{"compound": "Al4AsNPSb", "space_group": "I-4", "method": "GGA-PBEsol", "elastic constant C13 [GPa]": 71.97, "elastic constant C33 [GPa]": 119.2, "elastic constant C44 [GPa]": 63.84, "Poisson's ratio (Hill average)": 0.283, "longitudinal speed of sound in a polycrystal [km/s]": 6.369, "transverse speed of sound in a polycrystal [km/s]": 3.504}
{"compound": "molybdenum diselenide (MoSe2)", "space_group": "R-3m", "method": "GFN1-xTB (tight binding)", "remark": "doubtful: it relaxed to a cell whose proportions differ from the given one's by over 8%", "volume [Å³ per atom]": 21}
{"compound": "tin(IV) fluoride (SnF4)", "space_group": "I41md", "method": "HSEsol+SOC", "calculated smallest direct gap [eV]": 5.302}
{"compound": "B4NiW3", "space_group": "Cm", "method": "HSE", "remark": "doubtful: the cell and its end members may not have kept one structure", "energy of mixing from WB and NiB in the Cmcm structure [meV/atom]": 59.23}
{"compound": "Ag2Se3Si", "space_group": "Imm2", "method": "SevenNet-l3i5 (machine-learned potential)", "lowest optical phonon at the zone centre (negative if imaginary) [cm⁻¹]": 34.80}
{"compound": "OsPdSb", "space_group": "F-43m", "method": "HSE", "elastic constant C44 [GPa]": 64.26, "Poisson's ratio (Hill average)": 0.351, "longitudinal speed of sound in a polycrystal [km/s]": 4.596, "transverse speed of sound in a polycrystal [km/s]": 2.200, "elastic Debye temperature [K]": 279.2}
{"compound": "SSeTe2Zn4", "space_group": "P3m1", "method": "DD-r2SCANH", "calculated smallest direct gap [eV]": 1.749}
{"compound": "As2Be2Mg", "space_group": "P-3m1", "method": "PET-OMat-S (machine-learned potential)", "remark": "without LO-TO splitting", "highest zone-center phonon [cm⁻¹]": 448}